First-principles data

* ScPb$_{2}$NbO$_{6}$ (Pmm2, #25), +1.6% uniaxial strain along [010], other dimensions held: r2SCAN (remark: doubtful) distance from niobium to the closest atom in its first coordination shell 1.811 Å
* NbVO$_{5}$ (Cm, #8): PBEsol distance from niobium to the closest atom in its first coordination shell 1.784 Å, longest Nb–X distance (X = first-shell neighbor) 2.197 Å